DFT results

At the r²SCAN level, CrLi3Cs2O4 [Ibam] shows a net magnetic moment of 0.30 μB per atom.
At the GGA-PBE level, Sn2Co3 [R-3m] shows a net magnetic moment of 0.28 μB per atom.
At the HSEsol level, Cr4OSe3Cl4 [Pmm2] (on the lattice of Cr4OS3Cl4) shows a net magnetic moment of 1.01 μB per atom.
At the DFT-LDA level, a 2D sheet of V3S2Se4 shows a net magnetic moment of 0.13 μB per atom.